r²SCAN+rVV10 predicts that the reaction Ru(tmm)(CO)3 → C7H5O3Ru* + H* (by C-H scission; Ru(tmm)(CO)3 = tricarbonyl(trimethylenemethane)ruthenium) at a full inhibitor layer of butanoic acid (bound by nPrCOOH → C4H7O2* + ½ H2; 6.3 per nm²) on clean (0001) surface of ruthenium (surface cell area 1.57 nm²) (remark: not checked against measurements; from a constrained structure, not a true saddle; the inhibitors move aside, over an unknown barrier) has a transition-state energy relative to the separated reactants of 6.89 eV, an activation barrier relative to the adsorbed state of 7.24 eV and a ΔETS, inhibited minus uninhibited surface, each at its best site of 10.52 eV.
r²SCAN+rVV10 predicts that the reaction MoO2Cl2 → MoOCl2* + O* at a full inhibitor layer of hexanethiol (bound by HexSH → C6H13S* + ½ H2; 5.9 per nm²), less one molecule per cell, on clean (110) surface of molybdenum (surface cell area 1.54 nm²) (remark: the inhibitors move aside, over an unknown barrier; the reference layer relaxed to a lower form) has a partial charge of the reacting O atom at the transition state from Bader analysis of -1.12 e.
transition-state theory on HSE06-D3(BJ)//r²SCAN+rVV10 gives the reaction [C6H6N]* + InMe3 → Me* + [C6H6N]InMe2 (InMe3 = trimethylindium) at a full inhibitor layer of aniline (bound by aniline + OH* → C6H6N* + H2O; 4.5 per nm²) on amorphous Al2O3 with 7.2 OH per nm² (1.11 nm² cell, gas at 10 Pa) (remark: not checked against measurements; one patch of a glass that a learned potential made; the slab has a lower form; with estimated vibrations) a log k (base 10, k in s⁻¹) for the surface reaction from the adsorbed state at 250 °C of -11.9.
rev-vdW-DF2//r²SCAN+rVV10 gives the reaction [C7H17NO2Si]H* + Hf(NMe2)4 → [C7H17NO2Si]Hf(NMe2)3* + HNMe2 (Hf(NMe2)4 = tetrakis(dimethylamido)hafnium) at a full inhibitor layer of (3-aminopropyl)triethoxysilane (bound by APTES → SiC7H18NO2* + C2H5O*; 1.3 per nm²) on bare W(110) (1.48 nm² cell) (remark: not checked against measurements; the reference layer relaxed to a lower form) a transition-state energy relative to the separated reactants of 0.27 eV, an E(adsorbed products) − E(separated reactants) of -0.29 eV and a reaction energy to the fully separated products, referenced to the separated reactants of 0.27 eV.
transition-state theory on r²SCAN+rVV10 gives the reaction O-[C8H11O2Si]* + HfCp(NMe2)3 → O-Hf(C5H5)(NMe2)2* + [C8H11O2Si]NMe2* (HfCp(NMe2)3 = (cyclopentadienyl)tris(dimethylamido)hafnium) at a full inhibitor layer of trimethoxy(phenyl)silane (bound by SiPh(OMe)3 + H* → SiC8H11O2* + CH4O; 2.5 per nm²), less one molecule per cell, on amorphous HfO2 with 6.7 OH per nm² (1.19 nm² cell, gas at 10 Pa) (remark: not checked against measurements; a spectator ligand has slipped on or left its metal; an unconfirmed saddle; one patch of a glass that a learned potential made; other bonds change too; the product can fall back, so it assumes a further step that takes 1 s; the reference layer relaxed to a lower form; with estimated vibrations) a common logarithm of the net per-site reaction rate in s⁻¹ at 150 °C, competition from other reactions ignored of -26.2, a common logarithm of the net per-site reaction rate in s⁻¹ at 250 °C, competition from other reactions ignored of -24.6 and a common logarithm of the net per-site reaction rate in s⁻¹ at 350 °C, competition from other reactions ignored of -23.5.
r²SCAN+rVV10 predicts that the reaction [C9H21NO3Si]H* + Hf(NMe2)4 → [C9H21NO3Si]Hf(NMe2)3* + HNMe2 (Hf(NMe2)4 = tetrakis(dimethylamido)hafnium) at a full inhibitor layer of (3-aminopropyl)triethoxysilane (bound by APTES → SiC9H22NO3* + H*; 1.7 per nm²), less one molecule per cell, on amorphous Si3N4 with 4.3 NH2 and 4.3 NH per nm² (1.16 nm² cell) (remark: not checked against measurements; its edge-sharing tetrahedra may be unusually reactive; one patch of a glass that a learned potential made; the slab has a lower form) has a transition-state energy relative to the separated reactants of 0.52 eV, an activation barrier relative to the adsorbed state of 1.60 eV, an E(adsorbed products) − E(separated reactants) of -0.11 eV and a reaction energy to the fully separated products, referenced to the separated reactants of -0.30 eV.
optB88-vdW//r²SCAN+rVV10 predicts that HfCl4 adsorbed on a full inhibitor layer of isopropanol (bound by iPrOH → C3H7O* + ½ H2; 3.4 per nm²), less one molecule per cell, on clean (111) surface of copper (surface cell area 1.48 nm²) (remark: not checked against measurements) has a non-dissociative adsorption energy (negative if bound) of -0.80 eV.
transition-state theory on rev-vdW-DF2//r²SCAN+rVV10 predicts that the reaction LaCp3 → La(C5H5)2* + C5H5* (LaCp3 = tris(cyclopentadienyl)lanthanum) at a full inhibitor layer of aniline (bound by aniline → C6H6N* + ½ H2; 4.5 per nm²), less one molecule per cell, on bare TiN(100) (1.78 nm² cell, gas at 10 Pa) (remark: not checked against measurements; from a constrained structure, not a true saddle; its electronic state is in doubt; the final products' energy is unknown; the inhibitors move aside, over an unknown barrier; with estimated vibrations) has a common logarithm of the net per-site reaction rate in s⁻¹ at 150 °C, competition from other reactions ignored of -55.8, a common logarithm of the net per-site reaction rate in s⁻¹ at 250 °C, competition from other reactions ignored of -45.4 and a common logarithm of the net per-site reaction rate in s⁻¹ at 350 °C, competition from other reactions ignored of -38.2.
r²SCAN+rVV10 gives the reaction C3H9OSi* + H2 → C3H10OSi + H* at a full inhibitor layer of (dimethylamino)trimethylsilane (bound by SiMe3(NMe2) + H* → SiC3H9* + C2H7N; 2.8 per nm²) on (0001) surface of wurtzite CoO bearing 5.7 bridging OH groups per square nanometre, representing cobalt native oxide (surface cell area 1.40 nm²) (remark: this method missed its lab check on layers' densities and losses) a transition-state energy relative to the separated reactants of 0.71 eV, a highest energy barrier from a minimum lying on the path itself of 0.64 eV, an E(adsorbed products) − E(separated reactants) of 0.60 eV, a reaction energy to the fully separated products, referenced to the separated reactants of 1.67 eV and an E_des of the gaseous product of 1.07 eV.
r²SCAN+rVV10 predicts that the reaction RuO4 → RuO4* (with its Ru=O added across a bond of the surface's Si, which opens) on α-cristobalite SiO2(101) with a surface OCH3 density of 4.9 nm⁻² (surface cell area 1.63 nm²) has a dTS(Ru–O) of the bond formed in the reaction of 2.03 angstrom, a dTS(O–Si) of the bond formed in the reaction of 1.68 angstrom, an O–Si separation at the saddle point for the bond that breaks of 2.24 angstrom and a lower limit of the transition-state imaginary frequency of 46 cm⁻¹.
HSE06-D3(BJ)//r²SCAN+rVV10 with a ωB97M-V cluster correction predicts that the reaction Si-H* + Ru(dmpd)2 → Si-Ru(dmpd)* + Hdmpd (with further changes of bonds; Ru(dmpd)2 = bis(2,4-dimethylpentadienyl)ruthenium) on Si(100)-(2×1), with one H on each dimer atom (1.18 nm² cell) (remark: not checked against measurements; other bonds change too) has a reaction energy to the fully separated products, referenced to the separated reactants of 0.00 eV and an E_des of the gaseous product of 0.67 eV.
transition-state theory on r²SCAN+rVV10 gives the reaction Si-H* + MoOCl4 → Si-(MoOCl4·H)* on hydrogen-passivated Si0.5Ge0.5(100)-(2×1) surface with a single H on every dimer atom (supercell area 1.22 nm², p_gas = 10 Pa) (remark: this method missed its lab check on sticking probabilities; a higher saddle may lie on the way; an electron probably moves on adsorption; one random arrangement of the alloy; with estimated vibrations) a log10(ν / s⁻¹) of the reaction out of the adsorbed state at 250 °C of 11.9.
r²SCAN+rVV10 gives tetrakis(dimethylamido)hafnium adsorbed on hydroxylated hexagonal La2O3(0001) (10.0 OH/nm²) (surface cell area 1.20 nm²) (remark: includes a rearrangement of the surface; the slab has a lower form; the surface has many forms, and lower ones may exist) a difference in cell dipole moment, after minus before adsorption (positive if its positive end points outward) of -0.46 e Å, a vibrational zero-point term in the adsorption energy of 0.18 eV and a harmonic-limit adsorption entropy at 250 °C, 1 bar of -324 J/(mol K).